Calculated properties

[HSE06@PBE] chalcopyrite AgGaS2 (space group I-42d), (110) surface, 4.0 Å film: electron affinity (EA) = 3.46 eV
[GGA-PBE] ZrSeS, 2D sheet: electron affinity (EA) = 5.12 eV
[GGA-PBEsol] hexagonal ZnMgO2 (11-20) surface (space group P-6m2), t_film = 5.2 Å: electron affinity (EA) = 3.56 eV
[PBE0@PBE] t-HfO2 (100) surface, t_film = 8.9 Å: electron affinity (EA) = 1.05 eV [expt.: HfO2 (phase not stated): electron affinity = 2.5 eV]
[HSEsol] trigonal TiSiC2 (11-20) surface (space group P3m1), t_film = 9.7 Å: electron affinity (EA) = 2.96 eV
[GGA-PBE] SnGeO4 (space group Cmmm), (010) surface, 10.0 Å film: electron affinity (EA) = 6.35 eV
[GGA-PBEsol] orthorhombic Ga2BAsSb2 (100) surface (space group Imm2), t_film = 4.0 Å: electron affinity (EA) = 3.95 eV
[HSE03] monoclinic Sn2ZrSe6 (space group C2/m), 2D sheet, 1 ML: electron affinity (EA) = 5.55 eV
[DFT-LDA] HfGeTe4 (space group Cmc21), (110) surface, 3.8 Å film: electron affinity (EA) = 4.08 eV
[GGA-PBEsol] WMoSe4 (space group C2/m), sheet, 2 layers: electron affinity (EA) = 3.93 eV
[optB88-vdW] cubic Cs2SiF6 (110) surface (space group Fm-3m), t_film = 12.5 Å: electron affinity (EA) = 1.75 eV
[RPBE] SnSSe, neutral tin vacancy (V_Sn) (next to 2 S and 4 Se) in a sheet, supercell of 27 atoms (remark: doubtful): electron affinity (EA) = 4.92 eV
[r²SCAN] cuprite-type Ag2O (111) surface, t_film = 5.4 Å: electron affinity (EA) = 4.50 eV
[GGA-PBEsol] HfPtS4 (space group P2/m), sheet, 2 layers: electron affinity (EA) = 5.20 eV
[DFT-LDA] rhombohedral B2NP (11-20) surface (space group R3m), t_film = 8.7 Å: electron affinity (EA) = 4.91 eV
[GGA-PBE] α-cristobalite-like CO2 (100) surface (space group P41212), t_film = 8.2 Å: electron affinity (EA) = 4.25 eV
[r²SCAN] Ga2CO (space group R3m), (11-20) surface, 9.9 Å film (remark: doubtful: the cells may differ in a second way, such as a distortion that only some of them made, so their differences needn't come from the stated change): electron affinity (EA) = 4.37 eV
[GGA-PBEsol] trigonal ZnHgCdS3 (11-20) surface (space group P3m1), t_film = 6.0 Å: electron affinity (EA) = 4.26 eV
[r²SCAN] rhombohedral AlAgTe2 (11-20) surface (space group R-3m), t_film = 4.1 Å: electron affinity (EA) = 3.32 eV
[HSE06@PBE] MoTe2, selenium-on-tellurium substitution (Se_Te) in a sheet, 1-in-24 replacement: electron affinity (EA) = 3.29 eV
[DFT-LDA] GeBiSbTe4 (space group R3m), sheet, 1 layer (remark: doubtful): electron affinity (EA) = 4.48 eV
[GGA-PBE] Ta3N5 (space group Cmcm), (001) surface, 15.5 Å film: electron affinity (EA) = 3.57 eV
[GGA-PBE] GdVO4 (space group I41/amd), (110) surface, 5.1 Å film: electron affinity (EA) = 4.47 eV
[r2SCAN+D3(BJ)] LiAsSe2 (space group Cc), (010) surface, 5.4 Å film: electron affinity (EA) = 4.33 eV
[DFT-LDA] LiAlPI (space group R3m), (11-20) surface, 6.3 Å film (remark: doubtful: the cells may differ in a second way, such as a distortion that only some of them made, so their differences needn't come from the stated change): electron affinity (EA) = 3.67 eV
[GGA-PBEsol] trigonal GaCu2ScO4 (11-20) surface (space group P-3m1), t_film = 4.6 Å: electron affinity (EA) = 3.56 eV
[PBE0@PBE] zinc-blende CdS (110) surface, t_film = 4.2 Å: electron affinity (EA) = 3.22 eV [expt.: CdS (P63mc): electron affinity = 4.5 eV (n-type)]
[DFT-LDA] TaWN2 (space group P3m1), (11-20) surface, 6.1 Å film: electron affinity (EA) = 3.98 eV
[DFT-LDA] wurtzite InN (11-20) surface, t_film = 5.2 Å: electron affinity (EA) = 5.14 eV [expt.: InN (P63mc): electron affinity = 5.8 eV]
[GGA-PBE] monoclinic CsGeBr2Cl (010) surface (space group Cm), t_film = 12.0 Å: electron affinity (EA) = 3.25 eV
[HSE06@PBE] Ga3PAs2 (space group Pmn21), (100) surface, 7.9 Å film: electron affinity (EA) = 3.74 eV
[DFT-LDA] PbSn2O3 (space group P21/m), sheet, 1 layer: electron affinity (EA) = 2.61 eV